Calculated properties

Calculations on the breaking of the germanium–silicon bond of Ge(SiH3)2(OH)-SiH3, a cluster mimicking SiGe, by the F⁻ anion with the NH4⁺ cation in water (extra explicit H2O: 3, etchant: 1 mol/L, preassociated, pathway: direct, no adduct) with LC-ωPBE-D3(BJ)/SMD//B3LYP-D4 (remark: this method missed its lab check; no saddle was found, so a constrained structure stands in for it) yield a relative Gibbs free energy of TS1 (Ge-F bond making, Ge-Si bond breaking, 25 °C, separated reactants = 0) of 163.7 kJ mol⁻¹.
With ωB97M-V/C-PCM//B3LYP-D4, we obtain for the aqueous cleavage of the Ge-Ge bond of Ge(GeH3)(OH)2-GeH3 (a cluster model of germanium) by HF (4 further explicit waters, etchant at 1 mol/L, associative path) (remark: this method missed its lab check; in ωB97M-V/SMD it lies below a neighboring minimum, so is no barrier from that side) a ΔG‡(TS1) relative to separated reactants (Ge–F formation + 2 H transfers, 25 °C) of 53.1 kJ mol⁻¹ and a Gibbs free energy of TS3 (H transfer) relative to the separated reactants at 25 °C of 128.3 kJ mol⁻¹.
With ωB97M-V/C-PCM//B3LYP-D4, we obtain for Si–O bond cleavage in SiF3-OSiF3 (a cluster model of SiO2) by HF2⁻ in aqueous solution (3 additional explicit H₂O, etchant at 1 mol L⁻¹, associative reaction path) (remark: this method missed its lab check; no saddle was found, so a constrained structure stands in for it) a Gibbs energy of activation Δ‡G for TS1 measured from the isolated reactants (formation of the Si-F bond, 25 °C) of 30.2 kJ mol⁻¹.
With r²SCAN-D4/SMD//B3LYP-D4, we obtain for the aqueous cleavage of the Si-N bond of Si(SiH3)3-NHSiH3 (a cluster model of silicon-rich nitride) by acid hydrolysis with H3O⁺ (3 additional explicit H₂O, etchant at 1 mol L⁻¹, associative reaction path) (remark: this method missed its lab check; no saddle was found, so a constrained structure stands in for it) a Gibbs energy of activation Δ‡G for TS1 measured from the isolated reactants (formation of the Si-O bond, 25 °C) of 51.5 kJ mol⁻¹.
With r²SCAN-D4/SMD//B3LYP-D4, we obtain for Ge-Ge bond cleavage by F⁻ in the germanium cluster model GeH2(GeH3)-GeH3 in water (1 explicit waters beyond the reactants, c(etchant) = 1 mol/L, direct, no adduct) (remark: this method missed its lab check; no saddle was found, so a constrained structure stands in for it; in ωB97M-V/SMD it lies below a neighboring minimum, so is no barrier from that side; with so few waters the separated reactants lie too high, so the etchant seems too reactive) a free energy of activation for step 1 (Ge-Ge bond rupture with Ge-F bond formation) relative to the separate reactants at 25 °C of 96.3 kJ mol⁻¹.
With LC-ωPBE-D3(BJ)/SMD//B3LYP-D4, we obtain for the aqueous cleavage of the Si-C bond of SiH-CH2 at a corner of the cage Si4(CH2)6, whose other corners bear H (a cluster model of SiC) by water (associative reaction in pure water with 3 more waters included explicitly) (remark: this method missed its lab check; in ωB97M-V/SMD it lies below a neighboring minimum, so is no barrier from that side) a ΔG‡(TS1) relative to separated reactants (Si–O formation + 2 H transfers, 25 °C) of 189.3 kJ mol⁻¹.
With ωB97M-V/C-PCM//B3LYP-D4, we obtain for the Si(SiH3)F2-H + CH3COOOH + HF reaction in water oxidizing the Si-H bond (silicon cluster model) (multi-step oxidation pathway, 3 extra explicit waters, 1 mol L⁻¹ pre-associated etchant) (remark: this method missed its lab check; in ωB97M-V/SMD it lies below a neighboring minimum, so is no barrier from that side) a ΔG‡(TS1) relative to separated reactants (Si–O formation + 3 H transfers, 25 °C) of 43.0 kJ mol⁻¹.
With ωB97M-V/SMD//B3LYP-D4, we obtain for the aqueous cleavage of the Si-O bond of Si(CH3)2-O in the ring Si(CH3)2O(SiH2O) (a cluster model of a low-k organosilicate) by F⁻ (3 further explicit waters, etchant at 1 mol/L, associative path) (remark: this method missed its lab check) a Gibbs energy of activation Δ‡G for TS1 measured from the isolated reactants (formation of the Si-F bond, 25 °C) of 34.7 kJ mol⁻¹, a ΔG of the adduct intermediate with respect to the separate reactants at 25 °C of 3.5 kJ mol⁻¹, a ΔG‡(TS2) with respect to the separated reactants for Si–O bond scission at 25 °C of 7.6 kJ mol⁻¹ and a relative free energy of the product complex (PC) at 25 °C, with the sum of the isolated reactants set to zero of -58.3 kJ mol⁻¹.
Calculations on the aqueous cleavage of the Si-Cl bond of Si(SiH3)3-Cl (a cluster model of silicon after a halogen's etch) by HF (6 further explicit waters, etchant at 1 mol/L, associative path) with ωB97M-V/C-PCM//B3LYP-D4 (remark: this method missed its lab check; no saddle was found, so a constrained structure stands in for it) yield a Gibbs energy of activation Δ‡G for TS1 measured from the isolated reactants (formation of the Si-F bond, 25 °C) of 37.6 kJ mol⁻¹ and a ΔG‡(TS2) with respect to the separated reactants for Si–Cl bond scission at 25 °C of 10.6 kJ mol⁻¹.
Calculations on NH3-mediated hydrolytic Ge–Ge scission of GeH(GeH3)2-GeH3, a cluster model for germanium, in water (3 additional explicit water molecules, 1 M etchant, direct pathway without adduct formation) with ωB97M-V/SMD//B3LYP-D4 (remark: this method missed its lab check; no saddle was found, so a constrained structure stands in for it) yield a free energy of activation for step 1 (Ge-Ge bond rupture with Ge-O bond formation) relative to the separate reactants at 25 °C of 127.0 kJ mol⁻¹.
Calculations on the wet-etch step in which aqueous F⁻ breaks the Sc-O bond of the Sc2O3 cluster model Sc(OH)F(H2O)-OSc(OH)2(H2O) (3 extra explicit H2O, [etchant] = 1 M, incoming ligand coordinates to the metal first) with ωB97M-V/SMD//B3LYP-D4 (remark: this method missed its lab check; includes the metal's uptake of water; the metal may hold too few waters; forms with a further bridge, which can be much lower, were left out) yield a Gibbs energy of activation Δ‡G for TS1 measured from the isolated reactants (formation of the Sc-F bond, 25 °C) of -36.4 kJ mol⁻¹ and a ΔG‡(TS2) with respect to the separated reactants for Sc–O bond scission at 25 °C of -48.4 kJ mol⁻¹.
Calculations on Si-Si bond breaking in SiHF-Si by HF/H3O⁺ in water, edge site, ten-atom Si cage with H termination, (100)-face cluster model (3 additional explicit water molecules, 1 M preassociated etchant, associative pathway) with PBE0-D3(BJ)/SMD//B3LYP-D4 (remark: this method missed its lab check; in ωB97M-V/SMD it lies below a neighboring minimum, so is no barrier from that side) yield a first transition-state free energy with respect to infinitely separated reactants (silicon–fluorine bond formation and hydrogen transfer, 25 °C) of 52.2 kJ mol⁻¹.
Calculations on Si-Si bond breaking in SiHF-Si by OH⁻/N(CH3)4⁺ in water, edge site, ten-atom Si cage with H termination, (100)-face cluster model (3 additional explicit water molecules, 1 M preassociated etchant, associative pathway) with LC-ωPBE-D3(BJ)/SMD//B3LYP-D4 (remark: this method missed its lab check; no saddle was found, so a constrained structure stands in for it) yield a first transition-state free energy with respect to infinitely separated reactants (silicon–oxygen bond formation and hydrogen transfer, 25 °C) of 25.7 kJ mol⁻¹ and a Gibbs free energy ΔG at 25 °C of the second transition state, in which the Si–Si bond breaks, referenced to infinitely separated reactants of -0.1 kJ mol⁻¹.
Calculations on the oxidation of the In–Sb bond in the InSb cluster model InCl2(H2O)-SbH2 by H2O2 in aqueous solution (1 M etchant, +3 explicit H2O, multi-step oxidation) with ωB97M-V/SMD//B3LYP-D4 (remark: this method missed its lab check; includes the metal's uptake of water; the metal may hold too few waters) yield a ΔG‡(TS1) relative to separated reactants (In–O formation + 2 H transfers, 25 °C) of 66.3 kJ mol⁻¹, a ΔG(separated reactants → intermediate) at 25 °C, with the bond still intact and a new ligand other than water on the metal of 43.8 kJ mol⁻¹ and a Gibbs free energy of TS2 (Sb–O bond formation, In–Sb and O–O bond cleavage) relative to the separated reactants at 25 °C of 120.0 kJ mol⁻¹.
With ωB97M-V/C-PCM//B3LYP-D4, we obtain for aq. HO2⁻ oxidation of SiH(SiH3)2-SiH3 (Si-Si bond, Si cluster model) (1 further explicit water, etchant at 1 mol/L, multistep oxidation) (remark: this method missed its lab check; in ωB97M-V/SMD it lies below a neighboring minimum, so is no barrier from that side; with so few waters the separated reactants lie too high, so the etchant seems too reactive) a Gibbs energy of activation Δ‡G for TS1 measured from the isolated reactants (formation of the Si-O bond, 25 °C) of 14.5 kJ mol⁻¹.
With ωB97M-V/C-PCM//B3LYP-D4, we obtain for the aqueous cleavage of the Si-H bond of SiH-H on an edge of a ten-atom cage cut from silicon and capped with H, as on a (100) face (a cluster model of silicon) by NH2O⁻ (3 further explicit waters, etchant at 1 mol/L, associative path) (remark: this method missed its lab check; in ωB97M-V/SMD it lies below a neighboring minimum, so is no barrier from that side) a Gibbs energy of activation Δ‡G for TS1 measured from the isolated reactants (formation of the Si-O bond, 25 °C) of 24.5 kJ mol⁻¹.
With ωB97M-V/SMD//B3LYP-D4, we obtain for the wet-etch step in which aqueous F⁻ breaks the Si-Ge bond of the SiGe cluster model SiF3-Ge(GeH3)3 (3 additional explicit H₂O, etchant at 1 mol L⁻¹, associative reaction path) (remark: this method missed its lab check; no saddle was found, so a constrained structure stands in for it) a Gibbs energy of activation Δ‡G for TS1 measured from the isolated reactants (formation of the Si-F bond, 25 °C) of 31.3 kJ mol⁻¹.